First-principles data

SevenNet-0 (machine-learned potential) predicts that hexagonal Y3Pt2Au3 in P-62m (remark: without LO-TO splitting) has an ω_max(Γ) of 153 cm⁻¹. WC gives trigonal LaBiCu2O4 in P-3m1 (remark: without LO-TO splitting) an ω_max(Γ) of 693 cm⁻¹. WC gives tetragonal MgC2 in I4/mmm (remark: without LO-TO splitting) an ω_max(Γ) of 1863 cm⁻¹. PET-MAD-S 1.6 (machine-learned potential) predicts that monoclinic NbTa3C2 in C2/m (remark: without LO-TO splitting) has an ω_max(Γ) of 674 cm⁻¹. PBEsol predicts that tetragonal Pd5ZnBi in P4/mmm (remark: without LO-TO splitting) has an ω_max(Γ) of 217 cm⁻¹. PET-OMAD-S (machine-learned potential) gives wolframite-type GaTaO4 (remark: without LO-TO splitting) an ω_max(Γ) of 813 cm⁻¹. HSE06 predicts that hexagonal V4GaC2As in P-6m2 (remark: without LO-TO splitting) has an ω_max(Γ) of 676 cm⁻¹. MACE-MPA-0 (machine-learned potential) gives tetragonal BaVCoP2 in I-4m2 (remark: without LO-TO splitting) an ω_max(Γ) of 352 cm⁻¹. HSE06 predicts that hexagonal TlIrS2 in P6_3/mmc (remark: without LO-TO splitting) has an ω_max(Γ) of 339 cm⁻¹. PET-MAD-S 1.6 (machine-learned potential) predicts that TiSn3S7Se in R3m (remark: without LO-TO splitting) has an ω_max(Γ) of 340 cm⁻¹. rVV10 gives triclinic C16H12N2O8PtS4 in P-1 (pressure: 4 GPa) (remark: doubtful: the cell isn't fully relaxed; without LO-TO splitting) an ω_max(Γ) of 3186 cm⁻¹. SevenNet-0 (machine-learned potential) predicts that monoclinic Cr3Ru7 in C2/m (remark: without LO-TO splitting) has an ω_max(Γ) of 225 cm⁻¹. HSE06 gives tetragonal HfTaW2Ge2 in P4mm (remark: without LO-TO splitting) an ω_max(Γ) of 264 cm⁻¹. optB88-vdW predicts that CdAlH5 in Immm (remark: without LO-TO splitting) has an ω_max(Γ) of 1758 cm⁻¹. PBEsol gives trigonal KMnBiCl6 in P312 (remark: without LO-TO splitting) an ω_max(Γ) of 250 cm⁻¹. MACE-MPA-0 (machine-learned potential) gives RuPt6Ag3 in P3m1 (remark: without LO-TO splitting) an ω_max(Γ) of 191 cm⁻¹. PBEsol predicts that tetragonal Ga5Sn3 in P4/mmm (remark: without LO-TO splitting) has an ω_max(Γ) of 134 cm⁻¹. MACE-MPA-0 (machine-learned potential) predicts that trigonal Hf4Si2CN in P-3m1 (remark: without LO-TO splitting) has an ω_max(Γ) of 451 cm⁻¹. PBEsol gives FePtNiSi3 in Pmm2 (remark: without LO-TO splitting) an ω_max(Γ) of 381 cm⁻¹. EAM (force field) predicts that orthorhombic FeAu5 in Cmmm (remark: not the ground state; without LO-TO splitting) has an ω_max(Γ) of 177 cm⁻¹. PBEsol predicts that cubic ScPtCuAl in F-43m (remark: without LO-TO splitting) has an ω_max(Γ) of 285 cm⁻¹. LDA predicts that tetragonal CSe2 in P4_2/mnm (pressure: 1 GPa) (remark: without LO-TO splitting) has an ω_max(Γ) of 1300 cm⁻¹. PET-OMat-S (machine-learned potential) predicts that tetragonal V2MnRu3 in P4/mmm (remark: not the ground state; without LO-TO splitting) has an ω_max(Γ) of 266 cm⁻¹. PET-OMat-S (machine-learned potential) predicts that Na3TaSe3Te in Cmc21 (remark: without LO-TO splitting) has an ω_max(Γ) of 284 cm⁻¹. LDA predicts that tetragonal CoNi2Ge in P4/mmm (remark: without LO-TO splitting) has an ω_max(Γ) of 313 cm⁻¹. PBEsol gives tetragonal TiPt2Al in P4/mmm (remark: without LO-TO splitting) an ω_max(Γ) of 345 cm⁻¹. PET-OMat-S (machine-learned potential) predicts that Ta3Nb4Ir6 in R-3m (remark: without LO-TO splitting) has an ω_max(Γ) of 257 cm⁻¹. PET-MAD-S 1.6 (machine-learned potential) gives tetragonal Y4Rh3Pt in P4/mmm (remark: without LO-TO splitting) an ω_max(Γ) of 206 cm⁻¹. MACE-MPA-0 (machine-learned potential) predicts that La2Ga2ZnCd in P-3m1 (remark: without LO-TO splitting) has an ω_max(Γ) of 181 cm⁻¹. PET-OMat-S (machine-learned potential) gives Ta2W2Ir in I4/mmm (remark: without LO-TO splitting) an ω_max(Γ) of 197 cm⁻¹. SevenNet-0 (machine-learned potential) predicts that orthorhombic SrCa3V2O8 in Amm2 (remark: without LO-TO splitting) has an ω_max(Γ) of 733 cm⁻¹. PBEsol predicts that a sheet of WMoS3Se (uniaxially strained in-plane by -2%, normal to a shortest lattice vector) (remark: without LO-TO splitting) has an ω_max(Γ) of 447 cm⁻¹.